Simulation summary

At the r2SCAN+rVV10 level, VP2Se6 (space group R3) shows a volume dependence of the magnetic moment, ∂ln m/∂ln V of -0.03 and a K of 19.3 GPa.
At the DFT (r2SCAN) level, Sc3Cu2In (space group P4/mmm) shows an average interband contribution to Im(ε) in the 800–2500 nm range of 16.
At the r2SCAN+U level, NiFeF4 (space group Pnc2) shows a density of states effective mass for electrons of 13 m_0, an electron effective density of states (Nc) at 300 K of 1.2e+21 cm⁻³, an energy offset of the next same-spin conduction band of 0.01 eV, a hole effective mass mp* of 44 m_0, a m*_DOS,h of 25 m_0 and an effective density of states at the valence band edge at 300 K of 3.1e+21 cm⁻³.
According to r2SCAN shifted to the HSE06 gap, PbHg2F8 (space group I-42m) has an ordinary refractive index at 589 nm of 1.87 and a refractive index at 589 nm for light polarized along c of 1.88.